Simulation summary

B2 Ge1 Rh5 Sc2 (P4/mbm, no. 127) was studied in r2SCAN, where its energy of formation equals -0.92 eV/atom.

BaPtAl6 (P4/mmm) was studied in r2SCAN, where its energy of formation equals -0.54 eV/atom.

Within r2SCAN, C1 Fe3 Ge1 (C2/c, no. 15) is found to have an energy of formation of 0.15 eV/atom.

Within r2SCAN+rVV10, Sb2 Se6 Tl3 Tm1 (C2/m, no. 12) is found to have an energy of formation of -0.79 eV/atom.

Within r2SCAN, Co1 Na1 Se3 V1 (P21/m, no. 11) is found to have an energy of formation of -0.84 eV/atom.

Al1 C2 Hf1 Nb2 (P63/mmc, no. 194) was studied in r2SCAN, where its energy of formation equals -0.76 eV/atom.

chromic sulfide (Cr2S3) (R-3m, no. 166) was studied in r2SCAN+rVV10, where its energy of formation equals -0.95 eV/atom. When Cr2S3 (phase not stated) is measured, the formation enthalpy is -432.3 kJ/mol, or -0.8961 eV/atom (298.15 K).

K2 Lu1 O8 Rb1 V2 (P-3m1, no. 164) was studied in r2SCAN, where its energy of formation equals -2.81 eV/atom.

Within r2SCAN, In3 Mg3 Pd1 (P63/mmc, no. 194) is found to have an energy of formation of -0.26 eV/atom.

Within r2SCAN+rVV10, C11H15Cl2N2O3Re (P21, no. 4) is found to have an energy of formation of -0.35 eV/atom.

Within r2SCAN, Cu3 Pd4 Sb2 (C2/m, no. 12) is found to have an energy of formation of -0.23 eV/atom.

Within r2SCAN, Sr2AuSn3 (Fmmm) is found to have an energy of formation of -0.68 eV/atom.

Ru5Ir (P-62m) was studied in r2SCAN, where its energy of formation equals -0.04 eV/atom.

Within r2SCAN, Ag3 Au1 Ga4 La2 (P-4m2, no. 115) is found to have an energy of formation of -0.50 eV/atom.

Within r2SCAN+U+rVV10, Fr2 I6 V1 (R-3m, no. 166) is found to have an energy of formation of -1.02 eV/atom.

Within r2SCAN, Ge2 In3 Ru1 Y3 (P-62m, no. 189) is found to have an energy of formation of -0.73 eV/atom.

Within r2SCAN+U, Tl6PuBr8 (P-31m) is found to have an energy of formation of -1.14 eV/atom.

Within r2SCAN, K2 O6 Pu1 Rb3 (C2/m, no. 12) is found to have an energy of formation of -2.08 eV/atom.

Within r2SCAN, TiMoNi6 (Pmm2) is found to have an energy of formation of -0.24 eV/atom.

Al11 Cr4 (P-1, no. 2) was studied in r2SCAN, where its energy of formation equals -0.12 eV/atom.

Within r2SCAN, Ba3Au2Al3 (Cmcm) is found to have an energy of formation of -0.50 eV/atom.

Within r2SCAN, Na2 O6 Te1 Zn2 (C2/m, no. 12) is found to have an energy of formation of -1.60 eV/atom.

Ba1 Fe1 I4 (I4122, no. 98) was studied in r2SCAN+U+rVV10, where its energy of formation equals -1.18 eV/atom.

Within r2SCAN, Co2 Sc3 Zn9 (Immm, no. 71) is found to have an energy of formation of -0.25 eV/atom.

Rh2 Sc1 Y1 (P4/mmm, no. 123) was studied in r2SCAN, where its energy of formation equals -0.93 eV/atom.

In4 Sn1 (C2/m, no. 12) was studied in r2SCAN, where its energy of formation equals 0.05 eV/atom.

Sc1 Ti1 Zn6 (P-6m2, no. 187) was studied in r2SCAN, where its energy of formation equals -0.26 eV/atom.

Within r2SCAN, Bi(SeO3)Cl (Pnma) is found to have an energy of formation of -1.10 eV/atom.

Within r2SCAN, Cu2 Pd4 Zn3 (P-3m1, no. 164) is found to have an energy of formation of -0.38 eV/atom.

Within r2SCAN, La5 Mg2 Ru3 (I213, no. 199) is found to have an energy of formation of -0.28 eV/atom.

Within r2SCAN, Cd2 Cs3 F7 (I4/mmm, no. 139) is found to have an energy of formation of -2.76 eV/atom.

Cu3 La1 Rh2 (P6/mmm, no. 191) was studied in r2SCAN, where its energy of formation equals -0.29 eV/atom.